{"compound": "α-cristobalite SiO2(101) with 4.9 single silanols per nm²", "system": "band of the O-H stretch of OH bonded to Si (one mode per cell) at the reacting site before the step O-SiMe3* + Si2Cl6 → O-Si(SiCl3)Cl2* + SiMe3Cl (earlier: SiMe3(NMe2) binds at O-H and loses NMe2 as HNMe2; SiCl3 = trichlorosilyl), 1.6 nm² cell", "method": "PBEsol", "remark": "not checked against measurements", "infrared intensity per cell for polarization perpendicular to the surface [km/mol]": 32}